{"formula": "gaseous InBr3(PMe3)", "case": "name: tribromo(trimethylphosphine)indium", "xc": "G0W0@ωB97X-D3(BJ)//ωB97X-D3(BJ)", "remark": "not checked against measurements", "electron binding energy of occupied level 8, numbered downward from the highest with degenerate levels taken together [eV]": 15.5, "electron binding energy of occupied level 9, numbered downward from the highest with degenerate levels taken together [eV]": 16.2, "electron binding energy of occupied level 10, numbered downward from the highest with degenerate levels taken together [eV]": 16.6, "electron binding energy of occupied level 11, numbered downward from the highest with degenerate levels taken together [eV]": 19.2, "electron binding energy of occupied level 12, numbered downward from the highest with degenerate levels taken together [eV]": 22.8, "electron binding energy of occupied level 13, numbered downward from the highest with degenerate levels taken together [eV]": 23.3}